First-principles data

Experimentally, RuGa2 (Fddd) has an optical gap of 0.85 eV (300 K, direct). Within DFT (PBEsol), RuGa2 (space group Fddd) (remark: doubtful: the gap is so narrow that the bands may be crossed or inverted) is found to have a calculated energy gap of 0.12 eV.
The (10-10) face of hexagonal BaTlSb (space group P63mc) (d_slab = 8.4 Å) was studied in HISS, where its conduction band minimum below the vacuum level equals 2.75 eV.
V_Cl^{×} (site 1 of 2) in monoclinic RuCl2Br (space group Cc) (32 atoms per supercell, pure elements as reference) was studied in r2SCAN meta-GGA (remark: doubtful: it includes the strain energy of another functional's geometry), where its E_f equals 2.56 eV.
The (110) face of tetragonal Ta8Au (space group I4/mmm) (d_slab = 6.8 Å) was studied in r2SCAN meta-GGA, where its density of electronic states g(E) within roughly 0.2 eV on either side of the Fermi level equals 1.160 states/eV per atom.
Within r2SCAN meta-GGA, a neutral Cr-on-Ti antisite in TiV2Cr (space group P4/mmm) (32-atom cell) is found to have an average outward displacement of the defect's nearest neighbors of -0.057 angstrom and a largest host-atom relaxation distance of 0.109 angstrom.
tetragonal Ir3Pt (space group P4/mmm) was studied in r2SCAN meta-GGA, where its density of electronic states g(E) within roughly 0.2 eV on either side of the Fermi level equals 0.998 states/eV per atom and its mean Fermi speed equals 5.213 10⁵ m/s.
Within optB88-vdW, H_i^{×} in hexagonal CaYPd6 (space group P-6m2) (24 atoms per supercell, pure elements as reference) (remark: doubtful: it includes the strain energy of another functional's geometry) is found to have an E_f of -0.41 eV.
Within DFT (PBEsol), rhombohedral AcOH (space group R-3m) is found to have a lattice parameter a of 4.163 angstrom and a lattice constant c of 20.62 angstrom.
Within vdW-DF2, a 2D sheet of orthorhombic YFBr2 (space group Immm) (1L nanosheet) is found to have a calculated energy gap of 3.66 eV.
Within DFT-LDA, the (110) face of cubic TaNi2Al (space group Fm-3m) (d_slab = 12.6 Å) is found to have a work function of 4.65 eV.
Within DFT (PBEsol), orthorhombic Ta3GaN (space group Cmcm) is found to have a ΔHf of -0.73 eV/atom.
Within DFT-LDA, Cl_S (site 1 of 2) in orthorhombic ordered ScSe0.25S0.75 (space group Cmmm) (1-in-12 replacement) is found to have a density of electronic states g(E) within roughly 0.4 eV on either side of the Fermi level of 0.531 states/eV per atom.
trigonal BaOsCoO6 (space group P312) was studied in DFT (PBEsol), where its elastic stiffness constant C44 equals 33.68 GPa, its maximum atom-resolved spin moment equals 0.431 μB, its Voigt-Reuss-Hill Poisson ratio ν_VRH equals 0.328, its aggregate compressional wave velocity VP equals 4.894 km s⁻¹, its polycrystalline transverse sound velocity equals 2.476 km s⁻¹ and its elastic Debye temperature θD equals 344.3 K.
Within SOGGA, the (100) face of orthorhombic Ca3RhCu (space group Pmmn) (d_slab = 12.6 Å) (remark: doubtful) is found to have a density of electronic states g(E) within roughly 0.2 eV on either side of the Fermi level of 0.603 states/eV per atom.
Mn5FePt2Ni8 (space group P-1) was studied in r2SCAN meta-GGA (remark: doubtful), where its ΔHf equals -0.25 eV/atom.
Within r2SCAN meta-GGA, Al_Ni^{×} in cubic TiRuNiAl (space group F-43m) (32 atoms per supercell, pure elements as reference) is found to have an E_f of 0.61 eV.
Within BEEF-vdW, Zn substituting for In in Pd8In2Bi (space group Cmmm) (1 in 6) (remark: doubtful: it includes the strain energy of another functional's geometry) is found to have a substitution energy of 0.59 eV.
V_Ru^{×} in trigonal RuRh2Ga3 (space group P-3m1) (supercell of 36 atoms) was studied in DFT (PBEsol), where its density of electronic states g(E) within roughly 0.4 eV on either side of the Fermi level equals 0.296 states/eV per atom.
Hf_Ta in tetragonal TaW2Mo (space group P4/mmm) (1-in-8 replacement) was studied in optB88-vdW, where its density of electronic states g(E) within roughly 0.4 eV on either side of the Fermi level equals 0.462 states/eV per atom.
Within r2SCAN meta-GGA, Pb_Sr (10-fold site) in orthorhombic SrRuO3 (space group C2221) (1-in-8 replacement) is found to have a density of electronic states g(E) within roughly 0.4 eV on either side of the Fermi level of 0.572 states/eV per atom.
Within r2SCAN meta-GGA, Ga_Al in rhombohedral Hf5Al2N3 (space group R-3m) (1-in-8 replacement) is found to have a lattice parameter a of 3.177 angstrom, a lattice constant c of 50.72 angstrom, an average distance from the dopant site to its 12 nearest neighbors of 3.042 angstrom and a relative change in volume per atom of -0.163 %.
Within r2SCAN meta-GGA, a 2D sheet of triclinic Nb2AgF12 (space group P-1) (number of layers: 2) is found to have a density of electronic states g(E) within roughly 0.2 eV on either side of the Fermi level of 0.376 states/eV per atom.
Cl_S (site 3 of 3) in trigonal HfSn3S3Se5 (space group P3m1) (1-in-9 replacement) was studied in HSE06+D3(BJ) (remark: doubtful), where its net μ_spin per cell equals 0.500 μB and its maximum atom-resolved spin moment equals 0.048 μB.
Within r2SCAN meta-GGA, the (001) surface of UMoC2 (space group Pnma) (16.5 Å film) is found to have a γ_surf of 3.08 J m⁻².
Within DFT (PBEsol), the (11-20) face of hexagonal Sc3Zr (space group P-6m2) (d_slab = 9.8 Å) is found to have a γ_surf of 1.43 J m⁻².
Within SCAN, Cs_i^{×} in orthorhombic Cs2AgAs (space group Cmcm) (32 atoms per supercell, pure elements as reference) (remark: doubtful: it includes the strain energy of another functional's geometry) is found to have an E_f of 2.34 eV.
The (100) face of orthorhombic Ag2TlAsS4 (space group I222) (d_slab = 10.0 Å) was studied in DFT-LDA (remark: doubtful: this method may have relaxed the cell to another structure than the given one), where its valence band maximum below the vacuum level equals 5.49 eV.
Within DFT (PBEsol), the (100) face of monoclinic Au8In (space group C2/m) (d_slab = 12.9 Å) is found to have an average distance from each atom to its closest neighbor of 2.817 angstrom, a distance between the top and bottom atomic planes of the slab of 11.26 angstrom and a minimum nearest-neighbour distance of 2.776 angstrom.
Within DFT (PBEsol), Zr_Nb in cubic ordered Ta0.5Nb0.5W (space group F-43m) (1-in-8 replacement) is found to have a density of electronic states g(E) within roughly 0.4 eV on either side of the Fermi level of 0.723 states/eV per atom.
Within r2SCAN+D3(BJ), P_N (3-fold site) in orthorhombic Hf3N2O3 (space group Cmc21) (1-in-8 replacement) is found to have a calculated largest energy gap near the Fermi level of 2.379 eV and a calculated energy gap between occupied and unoccupied states of 2.379 eV.
rhombohedral SnGe3Se3Te (space group R3m) was studied in SevenNet-l3i5 (machine-learned potential), where its bulk elastic modulus equals 36 GPa.
Within HSE12s, the (010) face of monoclinic ordered CdS0.25Se0.75 (space group C2/m) (d_slab = 5.9 Å) is found to have a calculated energy gap of 0.00 eV.